Simulation summary

| Compound | Space group | System | Functional | Remark | Result |
|---|---|---|---|---|---|
| Ag2Sc4BiAsSe4 | C222, No. 21 | - | r2SCAN+rVV10+SOC | - | volume 28.6 A^3/atom |
| Sn2TiSe6 | C2/m, No. 12 | - | r2SCAN+rVV10 | doubtful: so small a gap may close between the k-points | calculated energy band gap 0.02 eV |
| AgZn2GaS4 | I-42m, No. 121 | - | DFT-HSE06 | - | calculated minimum vertical band gap 2.741 eV |
| AgSeO3 | P21/m, No. 11 | +4.5% biaxial strain in the (001) plane | DFT-r2SCAN | - | volume 13.2 A^3/atom |